V3CrO8 in No. 12, (100) in-plane biaxial strain of +3%, no out-of-plane cell relaxation by PBE => mean distance to the nearest neighbour 1.933 Å, shortest distance from O to its first shell of neighbours 1.904 Å, longest distance from O to its first shell of neighbours 2.016 Å
Ti4InAlC2 in No. 187 by PBE => volume 15 Å³ per atom
NbW2PdSi5 in Cm by PBEsol => density of states within about 0.2 eV of the Fermi level 0.430 states/eV per atom
SnGe in No. 69, sheared by +1.5% between the [010] and [100] axes by PBE => lowest optical phonon at the zone centre (negative if imaginary) 32.26 cm⁻¹
TiCo6Si6 in No. 191 by SevenNet-l3i5 (machine-learned potential) => formation energy -0.6 eV per atom
NbSe2, sheet, both in-plane lattice constants changed by +1.2% by r2SCAN => density of states within about 0.2 eV of the Fermi level 0.931 states/eV per atom, energy relative to the unstrained cell 3.702 meV/atom, mean in-plane stress, positive in tension 1.494 N/m
TiGe in No. 216 by PET-OMat-S (machine-learned potential) => volume 25 Å³ per atom
VO2 in No. 225 by PBE => energy relative to the I4/mmm structure 351.8 meV/atom, Poisson's ratio (Hill average) 0.319, longitudinal speed of sound in a polycrystal 8.831 km/s, transverse speed of sound in a polycrystal 4.554 km/s, elastic Debye temperature 732.1 K [experimental value: VO2 (phase not stated): Debye temperature 750 K (150 to 300 K, calorimetric, heat capacity)]